## monoclinic K2NaCu2Br6 (space group C2/m)
r2SCAN+U+rVV10 results
volume per atom: 30.1 Å³ per atom

## tetragonal MnRhO4 (space group I4_1md)
r2SCAN+U results
B/G: 2.45
speed of sound (longitudinal): 7.73 km/s
transverse speed of sound: 3.97 km/s
mean sound speed: 4.45 km/s
characteristic Debye temperature Θ: 618 K
minimum lattice thermal conductivity κ_min: 1.9 W/(m K)